DFT results

With ωB97M-V/SMD//B3LYP-D4 with no outer waters, we obtain for [Zn(C6H5N3)2(H2O)4]²⁺(aq) (octahedral, singlet, ligand bound by 2 ring N, protonated at ring N ×2; ligand, in any protonation state: benzotriazole) a q_IAO(Zn) of 1.55 e, a mean intrinsic atomic orbital charge per benzotriazole ligand of 0.10 e, an IAO group charge averaged over the water ligands of 0.06 e and a highest IAO charge on any H atom of 0.433 e.

Calculations on an ordered monolayer of the carboxylic acid C12H24O2 (R-COOH → RCOO* + ½ H2, R = undecyl) on Rh(111) (clean surface) (5.36 molecules per nm², 1 per cell) with rev-vdW-DF2 yield a no. of gauche bonds in tails of 0 per cell, an average number of bonds to the surface of 2 per molecule and a mean bond length between adsorbate O and surface Rh of 2.08 Å.

With r2SCAN meta-GGA, we obtain for an O atom (bonded to 2 In and 1 Zn; 2.39 Å from the defect) at an O vacancy (charge 0; the missing O was bonded to 3 In and 1 Zn; nearest metals Zn at 1.8 Å, In at 1.8 Å, In at 2.5 Å, In at 2.7 Å and Zn at 3.8 Å) in amorphous In-Zn oxide (In:Zn = 2:1) (remark: not checked against measurements; a learned potential made the glass; with the core hole its sign may differ) an O 1s XPS binding energy shift (initial-state approximation) referenced to the mean of all O sites in the defect-free film of 0.06 eV and an initial-state O 1s core-level shift (CLS) from the same atom's binding energy in the pristine structure of 0.20 eV.

Calculations on osmium diffusion by exchange with a vacancy in ZrC (zirconium monocarbide) [Fm-3m] (on C's site, paired with a vacancy of C) with RPBE on r²SCAN geometries (remark: not checked against measurements; activation energies built on it missed their lab check) yield an E_m (3D) of 1.96 eV and a maximum saddle-point energy of the dopant-moving jumps, with the lowest dopant–vacancy pair as zero of 1.96 eV.

Calculations on substitutional iridium on the aluminum site in AlN (aluminum nitride) (charge -2, spin 1, about C3v symmetry, nucleus: Al with 4 N at 1.82 to 1.91 Å, 3.48 Å from the atom with the most spin, mean of 3 alike) with HSE06 hybrid DFT yield a ²⁷Al nuclear quadrupole coupling constant (NQCC) of -5.67 MHz, a η of 0.14, a Voronoi spin population of the atom of 0.004 electrons, a s-orbital spin population in the atom's PAW sphere of -0.001 electrons and a N_d↑ − N_d↓ in the atom's PAW sphere of 0.001 electrons.

Calculations on interstitial Ru in rutile MgF2 [P42/mnm] with DD-RSH-CAM (remark: a lower state may be missing; a further charge may be stable; this method missed its lab check) yield a lower end of the stable charge-state range of -2 e.

With rev-vdW-DF2, we obtain for the band of the C-C stretch of CH bonded to two C and Pt (mixed with the bend of CH bonded to two C and Pt; C-C stretch of CH3 bonded to C; the highest in wavenumber of 3 such; one mode per cell) at the reacting site after the step Pt(MeCp)Me3 → Pt(MeCp)Me2* + Me* on O/Ru(0001) at θ = 1/4 ML, hcp hollow sites, (2×2) (1.0 nm² cell) (remark: such values missed their lab check in r2SCAN+rVV10; the product may have lower forms) a harmonic vibrational frequency of 1470 cm-1.

With LC-ωPBE-D3(BJ)/SMD//B3LYP-D4, we obtain for H3PO4 attack on a Si(OH)3-OSiH3 cluster representing SiO2 with Si–O bond rupture in aqueous medium (2 further explicit waters, etchant at 1 mol/L, associative path) (remark: this method missed its lab check) a Gibbs energy change ΔG for forming the prereaction complex from the separated reactants at 25 °C of 14.4 kJ/mol, a free-energy difference at 25 °C (first intermediate, an adduct, minus separated reactants) of 35.0 kJ/mol, a G_rel of the 2nd TS (H transfer, 25 °C, reference: reactants at infinite separation) of 60.0 kJ/mol, a Gibbs free energy of TS3 (Si-O bond cleavage) relative to the separated reactants at 25 °C of 60.7 kJ/mol and a ΔG of the product complex vs. separated reactants (25 °C) of 20.9 kJ/mol.

Calculations on Sn at the symmetric Σ9 (221)[1-10] tilt GB in Mo (bcc) (substituting for Mo, 1.12 solute atoms per nm²) with r2SCAN meta-GGA yield a d_min(Sn-Mo) of 2.83 Å, a QTAIM (Bader) atomic charge of the Sn solute of -0.05 e and an increase in normal expansion over the pure, solute-free grain boundary of 0.05 Å.

Calculations on the reaction SiN(CH3)2* + H* → HN(CH3)2* + Si* on Si-terminated HfSi(210) (axes b < c < a) with rev-vdW-DF2 (remark: not checked against measurements) yield a reaction energy relative to isolated adsorbed species, without coadsorbate interactions of -0.08 eV.

Calculations on an In atom (bonded to 6 O at 2.18 to 2.39 Å) in non-crystalline In-Ga oxide of metal composition In:Ga = 3:1 (defect-free, quenched sample 5) with r2SCAN meta-GGA (remark: such values missed their lab check, which had only other elements; a learned potential made the glass) yield a ¹¹⁵In quadrupolar coupling constant C_Q of 178 MHz and a quadrupole asymmetry parameter η of 0.63.

With r2SCAN meta-GGA, we obtain for substitutional magnesium on the vanadium site in VN (vanadium mononitride) [P-6m2] (remark: a structure wasn't relaxed in its final electronic state) a Bader charge on Mg of 1.69 e, a magnetic moment on the Mg atom of 0.03 μ_B, a relaxation volume of 3.2 Å3, a shortest Mg-N interatomic distance of 2.12 Å and a shortest Mg-V interatomic distance of 2.63 Å.

With PBEsol with a finer k-mesh on r²SCAN+rVV10 geometries, we obtain for a shorted capacitor of wurtzite Al0.67Sc0.33N (0001) on Pt(111) and under Zr-ended ZrN(111) (8 cation planes thick, ordered alloy with zigzag chains of the rarer cation, fcc Pt and rock-salt ZrN strained to fit the film, abrupt single-domain model) (remark: not checked against measurements) an energy difference between polarization states (up minus down) of 2.01 J/m².

With rev-vdW-DF2 with HSE06 band edges, we obtain for substitutional palladium on the molybdenum site in rhombohedral molybdenum disulphide (with the pure elements as reservoirs) (remark: a lower state may be missing; not checked against measurements) a defect formation energy at mid-gap of 4.93 eV and a thermodynamically stable charge state at E_F = E_VBM + E_g/2 of -1 e.

Calculations on an O atom (bonded to 1 H at 0.97 Å and 2 Hf at 2.13 to 2.23 Å; bonded to the added H; 2.2 Å into the amorphous HfO2 from the interface) at interstitial H (charge +1; 1.3 Å into the amorphous HfO2 from the interface) in a stack of amorphous HfO2/amorphous SiO2 heterostructure with PBEsol ΔSCF on HSE06 geometries (remark: atoms' shifts narrowly missed their lab check; one small model of the interface; includes a wider rearrangement of the stack) yield an O 1s CLS vs. mean BE inside defect-free a-HfO2 of 2.04 eV, an O 1s core-level shift in the initial-state approximation, relative to the average for atoms inside the amorphous HfO2 in the absence of the defect of 1.20 eV and a final-state relaxation component of the oxygen 1s photoemission shift from the average line inside the amorphous HfO2 before the defect is introduced of 0.84 eV.

With DFT (PBEsol), we obtain for monolayer TaOF2 (NbOI2 type) (relaxed from a polar start) (remark: not checked against measurements; it has no polar well) a lattice parameter along the M–O–M chain direction of 3.833 Å, a periodicity along the halogen-bridged axis of 5.855 Å, a thickness between the outermost atomic planes of 3.17 Å and a metal pairing distortion, long minus short metal–metal distance across the halide bridges of 0.501 Å.

Calculations on substitutional copper on the hafnium site in 1T-hafnium disulphide [P-3m1] with DD-RSH-CAM (remark: a lower state may be missing; this method missed its lab check) yield a lower end of the stable charge-state range of -2 e.

Calculations on the reaction Cu(hfac)(cod)* → Cu(cyclo[CCH2CH2CHCHCH2CH2CH])(hfac)* + H* on Al-terminated θ-CuAl2(001) precovered with 3.8 C2H5 per nm² (1.83 nm² cell, cod: 1,5-cyclooctadiene, hfac: hexafluoroacetylacetonate) with RPBE//rev-vdW-DF2 (remark: the barrier may be too high, as the path starts above the reactants' lowest state; the surface itself rearranges; the layer rearranges into a higher form than its reference, and a lower one may exist) yield a saddle-point energy with respect to the gaseous reactant of 3.20 eV.

With HSE06 hybrid DFT, we obtain for interstitial zinc near the interface between amorphous HfO2 and the underlying amorphous In3GaZn2O8 (2.9 Å into the amorphous HfO2 from interface 2, bonded to 5 O at charge +2) (remark: one site in one model) a net spin moment, q = +2 of 0.00 μ_B, a nearest-neighbor distance of the Zn atom, to O, charge state +2 of 1.944 Å and an IAO partial charge on Zn (charge state +2) of 1.52 e.

Calculations on silver at an interstitial site in ferroelectric lithium tantalate [R3c] (in the growth that favours it most, with chemical potentials relative to the elements of 0 eV for Ag) with r²SCAN with HSE06 band edges (remark: a lower state may be missing; the guest may have taken a host atom's site; not checked against measurements) yield a defect formation energy of the +3 charge state for E_F at the valence band edge of -4.08 eV, a defect formation energy of the +2 charge state for E_F at the valence band edge of -2.44 eV, a defect formation energy of the +1 charge state for E_F at the valence band edge of -0.62 eV and a defect formation energy at mid-gap of 2.10 eV.

Calculations on the reaction N-Zr(NMe2)3* + NH3 + NH3 → N-Zr(NH2)(NMe2)2* + HNMe2 + NH3 (co-reactant's ligand exchange; following N-H* + Zr(NMe2)4 → N-Zr(NMe2)3* + HNMe2; the grafted Zr is bonded to one NH and one NH2 of the surface) on β-Si3N4(0001) terminated with 6.0 NH2 and 6.0 NH groups per nm² (1.50 nm² cell) with r²SCAN+rVV10 yield a final length of the Zr-N bond formed in the reaction of 2.07 Å.

Calculations on a Ga atom (bonded to 4 O; 2.79 Å from the defect) at interstitial H (charge +1; as a hydroxyl; nearest metals Zn at 2.4 Å, In at 2.5 Å, Zn at 2.7 Å, In at 2.8 Å and Ga at 2.8 Å) in amorphous 3:1:2 indium-gallium-zinc oxide with r2SCAN meta-GGA (remark: not checked against measurements; a learned potential made the glass; without the cell's charged background, about 0.2 eV higher per unit of positive charge; with the core hole its sign may differ) yield a Ga 1s XPS binding energy shift (initial-state approximation) referenced to the mean of all Ga sites in the defect-free film of 0.09 eV and an initial-state Ga 1s core-level shift (CLS) from the same atom's binding energy in the pristine structure of 0.13 eV.

Calculations on a Zn atom (bonded to 4 O and 1 H; to 4 O without the defect; 1.85 Å from the defect) at an O vacancy holding one H (charge +1; as H on metal; the missing O was bonded to 2 Ga and 2 Zn; nearest metals Zn at 1.8 Å, Ga at 1.9 Å, Ga at 2.4 Å, Zn at 2.4 Å and Ga at 3.5 Å) in amorphous In-Ga-Zn oxide (In:Ga:Zn = 1:3:6) with LAK on r²SCAN geometries (remark: such values missed their lab check; a learned potential made the glass) yield a C_Q(⁶⁷Zn) of -16.8 MHz.

With ωB97M-V//ωB97X-D3(BJ), we obtain for the gas-phase protolysis Al(CH3CH(CH3)O)(CH3)2 + N2H4 → Al(CH3CH(CH3)O)(NH2NH)(CH3) + CH4 a 298 K reaction enthalpy of -93.8 kJ/mol, a ΔG_rxn (100 °C, 1 bar) of -75.6 kJ/mol, a ΔG_rxn (200 °C, 1 bar) of -71.1 kJ/mol, a ΔG_rxn (300 °C, 1 bar) of -66.6 kJ/mol and a ΔG_rxn (400 °C, 1 bar) of -62.2 kJ/mol.

Calculations on the gas-phase reaction of MoF5 with HN(CH3)2 to form Mo(N(CH3)2)F4 by proton transfer and HF elimination with PW6B95-D3(BJ)//ωB97X-D3(BJ) (remark: the same calculation in ωB97M-V missed its lab check on transition metals' reaction enthalpies) yield a 298 K reaction enthalpy of -56.4 kJ/mol.

Calculations on GaN(0001) with 3.8 × 10¹⁴ HCl/cm² adsorbed on an initial termination of 75% Ga–OH and 25% Ga–H2O (1.05 nm² cell) with r²SCAN+rVV10 (remark: a rebuilt layer, which a real surface needn't reach; from a provisional projection; the polar slab has an unscreened field; the starting surface has a lower form) yield an average ICOHP of uncleaved gallium–nitrogen back bonds before the surface is modified (raised surface Ga with 1 added Cl attached) of -5.64 eV and a mean ICOHP after surface treatment for the intact gallium–nitrogen back bonds of a lifted surface Ga attached to 1 added Cl of -4.37 eV.

With vdW-DF2, we obtain for N2 adsorbed on bare Ni(111) (coverage 1.20 per nm², intact) a d_min(N_ads-Ni_surf) of 1.88 Å.

With RPBE on r²SCAN geometries, we obtain for substitutional palladium on the aluminum site in AlIr [Pm-3m] (remark: not checked against measurements; may not be converged with the cell's size) a solution energy of Pd relative to bulk Pd and bulk Al of 1.85 eV.

With HSE06 hybrid DFT, we obtain for migration of the boron interstitial in GaP (gallium(III) phosphide) (path: the lowest for long-range travel, charge -1) (remark: a rival form or path lies close; not checked against measurements) a migration volume (positive if pressure raises the barrier) of 3.5 Å3, a lowest slope of migration energy vs. tensile biaxial strain in the (001) plane among hop orientations of -118 meV/%, a strain derivative of the migration barrier for biaxial strain in the (001) plane (tensile positive), maximum over orientations of 104 meV/%, a lower limit over orientations of the slope of hopping barrier versus tensile strain, uniaxial loading along [110] of -96 meV/% and a highest change in migration barrier per unit tensile strain over all orientations, uniaxial stress along [110] of 57 meV/%.

Calculations on one Xe atom in normal-density SiO2 continuous random network generated by bond switching (at one cell's bottleneck, in a ring of 7 Si and 7 O atoms, centred 2.25 Å from the nearest atom of the undisturbed glass, closest contact Xe to O 2.77 Å) with transition-state theory on r²SCAN+rVV10 (remark: not checked against measurements; the glass is a bond-switching model; uncertain by an order of magnitude or more; a real film may be far more permeable) yield a log10 P at 25 °C for that cell (dilute-gas permeability P in mol/(m·s·Pa)) of -57.4, a log10 P at 200 °C for that cell (dilute-gas permeability P in mol/(m·s·Pa)) of -41.6, a log10 P at 400 °C for that cell (dilute-gas permeability P in mol/(m·s·Pa)) of -33.6 and a log10 P at 900 °C for that cell (dilute-gas permeability P in mol/(m·s·Pa)) of -25.5.

Calculations on a hydroxyl's O at interstitial H (charge -1; with two electrons trapped on metals) in amorphous In-Zn oxide (In:Zn = 1:5) with r²SCAN ΔSCF (remark: a learned potential made the glass; most sites may ionize in a larger cell; some sites include a lasting rearrangement of the glass; most sites are probably less stable than at charge +1) yield a 1σ of the O 1s CLS (N = 24 sites) of 0.49 eV.

With DD-r²SCAN, we obtain for Te on O's site in α-Al2O3 [R-3c] (net spin 1 μB at charge +1 and 0 μB at charge 0) (remark: such values missed their lab check) an energy released on relaxing charge state +1 from the equilibrium geometry of charge state 0 to its own of 1.36 eV, a S (q = +1, from the q = 0 geometry) of 30, an effective mode energy in charge state +1, one-dimensional +1/0 configuration coordinate of 36 meV, an energy released on relaxing charge state 0 from the equilibrium geometry of charge state +1 to its own of 1.49 eV, a S (q = 0, from the q = +1 geometry) of 34 and an effective mode energy in charge state 0, one-dimensional +1/0 configuration coordinate of 35 meV.